{"compound": "CuO", "space_group": "#131", "system": "-2.25% equibiaxial strain in (001), other strain components zero", "method": "PBE+D3(BJ)", "DOS near EF (about ±0.2 eV) [states/eV per atom]": 0.547, "average band velocity magnitude at EF [10⁵ m/s]": 3.034}
{"compound": "AuSn8Sb", "space_group": "C222", "system": "+0.75% biaxial strain in the (001) plane", "method": "DFT-PBEsol", "DOS near EF (about ±0.2 eV) [states/eV per atom]": 0.472, "E_strained − E_unstrained [meV/atom]": 0.942, "half-trace of the in-plane stress tensor (compression negative) [GPa]": 0.538}
{"compound": "ZrMn2", "space_group": "#227", "system": "at the lattice parameters of ZrV2", "method": "DFT-PBEsol", "DOS near EF (about ±0.2 eV) [states/eV per atom]": 1.191, "electron spin polarization in an energy window around EF [%]": 50.11, "largest atomic spin magnetic moment [Bohr magnetons]": 1.228}
{"compound": "Cu6InBi", "space_group": "#25", "system": "+3% biaxial strain parallel to (001)", "method": "PBEsol+D3", "DOS near EF (about ±0.2 eV) [states/eV per atom]": 0.301}
{"compound": "Rb4HfPtBr12", "space_group": "P-3m1", "method": "SevenNet-0 (machine-learned potential)", "E_form [eV/atom]": -1.44}
{"compound": "RuCo2PdSi8", "space_group": "Pmmm", "system": "at 12 GPa", "method": "DFT-r2SCAN", "DOS near EF (about ±0.4 eV) [states/eV per atom]": 0.252}
{"compound": "MnCr2O4", "space_group": "#109", "method": "DFT-PBE", "remark": "doubtful: it includes the strain energy of another functional's geometry", "E_form [eV/atom]": -1.84}
{"compound": "LaTeCl", "space_group": "P4/nmm", "system": "-2.4% uniaxial strain along [110]", "method": "DFT-r2SCAN", "remark": "without LO-TO splitting", "top zone-centre optical mode [cm⁻¹]": 257}
{"compound": "TaNi3Cu3Ga", "space_group": "#47", "system": "uniaxially strained by -0.8% along [100]", "method": "DFT-PBE", "mean atomic volume [Å^3/atom]": 12.6}
{"compound": "VHfTaS6", "space_group": "#156", "method": "PBE+D3(BJ)", "mean atomic volume [Å^3/atom]": 18.8}
{"compound": "SbGaPAs", "space_group": "#25", "method": "DFT-PBEsol", "E_form [eV/atom]": 0.15}
{"compound": "CdZnHf4O10", "space_group": "#38", "method": "rSCAN", "calculated direct band gap [eV]": 4.165}
{"compound": "NbMo3S4Se4", "space_group": "#6", "method": "PBE+D3(BJ)", "E_form [eV/atom]": -0.88}
{"compound": "Na2Cd3Te4", "space_group": "#215", "method": "PET-OMAD-S (machine-learned potential)", "mean atomic volume [Å^3/atom]": 33.6}
{"compound": "SnP2S6", "system": "2D form", "method": "PBE+D3", "calculated direct band gap [eV]": 1.409}
{"compound": "stumpflite (PtSb)", "system": "+2% equibiaxial strain in (11-20), other strain components zero", "method": "DFT-PBE", "avg. NN distance rNN [Å]": 2.830, "shortest Sb–X distance (X in the first shell) [Å]": 2.836, "d_max from Sb to its first coordination shell [Å]": 2.849}
{"compound": "gamma-Si3N4", "system": "-1.6% biaxial strain parallel to (110)", "method": "DFT-r2SCAN", "CBM effective mass [m0]": 0.39, "expt.": "Si3N4 (amorphous): electron mass 0.5 m_e (film, approximate value)"}
{"compound": "BaSrCd4Si4", "space_group": "#8", "system": "+3% equibiaxial strain in (001), other strain components zero", "method": "PBE+D3", "remark": "doubtful", "DOS near EF (about ±0.2 eV) [states/eV per atom]": 0.311}
{"compound": "WMo2N3", "space_group": "P-3m1", "method": "DFT-r2SCAN", "mean atomic volume [Å^3/atom]": 10.0}
{"compound": "In2BAlN4", "space_group": "#82", "system": "+2% biaxial strain parallel to (001)", "method": "DFT-PBEsol", "CBM effective mass [m0]": 0.20}
{"compound": "6H-SiC", "space_group": "#186", "method": "PET-MAD-S 1.6 (machine-learned potential)", "E_form [eV/atom]": -0.34, "expt.": "formation enthalpy -65.2 kJ/mol (6H, 298 K)"}
{"compound": "As3Se2S", "space_group": "#164", "system": "pressure: 20 GPa", "method": "DFT-PBEsol", "DOS near EF (about ±0.2 eV) [states/eV per atom]": 0.413}
{"compound": "ThPt2Si2", "space_group": "#129", "method": "DFT-PBEsol", "mean atomic volume [Å^3/atom]": 17.6}
{"compound": "NaBTe2", "space_group": "#38", "method": "MACE-MPA-0 (machine-learned potential)", "remark": "doubtful: it relaxed to a cell whose proportions differ from the given one's by over 8%", "E_form [eV/atom]": -0.11}